DFT results

| Compound | Symmetry | Case | Functional | Remark | Result |
|---|---|---|---|---|---|
| KNaSbH | P3m1 | - | PBEsol | - | m_h* (harmonic average over directions) 0.662 m₀; polycrystalline shear modulus in the Voigt-Reuss-Hill approximation 7.06 GPa; aggregate Young's modulus Y (VRH) 18.32 GPa; elastic tensor component C11 36.38 GPa; elastic tensor component C12 14.03 GPa |
| ordered Mg0.5Cd0.25Zn0.25Te | Pmm2 | - | r2SCAN | - | m_h* (harmonic average over directions) 0.338 m₀; highest zone-center phonon frequency of the computed cell 264.2 cm-1; formation energy referenced to the Pmm2 phases of Cd3ZnTe4 and Mg3ZnTe4 1.669 meV atom⁻¹ |
| Ga4Al2Sb3As3 | P-4m2 | - | LAK | - | m_h* (harmonic average over directions) 0.150 m₀ |
| rock-salt NaBr | - | under uniaxial strain of +1% in the [110] direction | r2SCAN | - | m_h* (harmonic average over directions) 1.184 m₀; total energy per atom referenced to zero strain 0.188 meV atom⁻¹; uniaxial stress (tension positive) 0.338 GPa |
| CsKCd2SPo2 | Cm | - | r2SCAN | - | m_h* (harmonic average over directions) 0.422 m₀; highest zone-center phonon frequency of the computed cell 310.5 cm-1; formation energy referenced to the C2/m phases of Cs2Cd2SPo2 and K2Cd2SPo2 2.438 meV atom⁻¹ |
| ordered SrBr0.75Cl1.25 | Pm | - | LDA | - | m_h* (harmonic average over directions) 1.323 m₀; formation energy referenced to the Pnma phases of SrBr2 and SrCl2 11.43 meV atom⁻¹ |
| Al5P2AsBi2 | I-4m2 | - | r2SCAN | - | m_h* (harmonic average over directions) 0.358 m₀ |
| ordered Al0.25In0.75Se2 | Cm | - | PBEsol+D3(BJ) | doubtful | m_h* (harmonic average over directions) 0.573 m₀ |